Calculated properties

KZn4P3 in R-3m by the study of doping limits (r²SCAN, against HSE06's band edges) -> EF − EV at the p-type doping limit -0.42 eV, n-type doping limit below the conduction band minimum 0.37 eV
Li3NbSe4 in P-43m by the study of doping limits (r²SCAN+rVV10, against HSE06's band edges) -> EF − EV at the p-type doping limit 0.94 eV, n-type doping limit below the conduction band minimum 0.62 eV, doping limit (lesser of n-type and p-type) 0.62 eV
rock salt MgS in Fm-3m by the study of doping limits (r²SCAN+rVV10, against HSE06's band edges) -> EF − EV at the p-type doping limit -0.12 eV, n-type doping limit below the conduction band minimum 0.05 eV
Zn2GaSe3Br in P1 by the study of doping limits (r²SCAN, against HSE06's band edges) -> EF − EV at the p-type doping limit 0.86 eV, n-type doping limit below the conduction band minimum 0.92 eV, doping limit (lesser of n-type and p-type) 0.86 eV
KYS2 in R-3m by the study of doping limits (r²SCAN+rVV10, against HSE06's band edges) -> EF − EV at the p-type doping limit 0.24 eV, n-type doping limit below the conduction band minimum -0.74 eV
LaLuSe3 in Cmcm by the study of doping limits (r²SCAN, against HSE06's band edges) -> EF − EV at the p-type doping limit -0.70 eV, n-type doping limit below the conduction band minimum -1.37 eV, larger of the doping-limit offsets EC − E_lim(n) and E_lim(p) − EV -0.70 eV
wurtzite BeTe by the study of doping limits (r²SCAN, against HSE06's band edges) -> EF − EV at the p-type doping limit -1.03 eV, n-type doping limit below the conduction band minimum 0.99 eV
SbO(PO4) in C2/c by the study of doping limits (r²SCAN, against HSE06's band edges) -> EF − EV at the p-type doping limit 1.18 eV, n-type doping limit below the conduction band minimum -0.85 eV
ordered Ga0.75Al0.25Sb0.25As0.75 in P63mc by the study of doping limits (r²SCAN+rVV10, against HSE06's band edges) -> EF − EV at the p-type doping limit -0.88 eV, n-type doping limit below the conduction band minimum -0.03 eV
Ba2CuO2Cl in R-3m by the study of doping limits (r²SCAN, against HSE06's band edges) -> EF − EV at the p-type doping limit -0.01 eV, n-type doping limit below the conduction band minimum 0.88 eV
K2CeO3 in C2/m by the study of doping limits (r²SCAN, against HSE06's band edges) -> EF − EV at the p-type doping limit 1.13 eV, n-type doping limit below the conduction band minimum 0.05 eV
Ba3BN3 in P4/mmm by the study of doping limits (r²SCAN, against HSE06's band edges) -> EF − EV at the p-type doping limit 0.47 eV, n-type doping limit below the conduction band minimum -0.14 eV